[r²SCAN+rVV10 and r²SCAN] SrS3 [Aea2]: strongest Raman line = 62 cm-1, strongest Raman line percent of area = 32, strongest Raman line efficiency = 2400 ×10⁻⁹ per cm per sr, total Raman efficiency = 7300 ×10⁻⁹ per cm per sr, mean electronic permittivity = 4.96
[DFT (r2SCAN)] SnGe4O9 [C2]: strongest Raman line = 551 cm-1, strongest Raman line percent of area = 24, strongest Raman line efficiency = 160 ×10⁻⁹ per cm per sr, total Raman efficiency = 650 ×10⁻⁹ per cm per sr, mean electronic permittivity = 3.73
[DFT (r2SCAN)] CaAgRhF6 [P4_2nm]: strongest Raman line = 528 cm-1, strongest Raman line percent of area = 40, strongest Raman line efficiency = 880 ×10⁻⁹ per cm per sr, total Raman efficiency = 2200 ×10⁻⁹ per cm per sr, mean electronic permittivity = 2.87
[DFT (r2SCAN)] cristobalite-type BAsO4 [I-4]: strongest Raman line = 495 cm-1, strongest Raman line percent of area = 44, strongest Raman line efficiency = 210 ×10⁻⁹ per cm per sr, total Raman efficiency = 470 ×10⁻⁹ per cm per sr, mean electronic permittivity = 2.85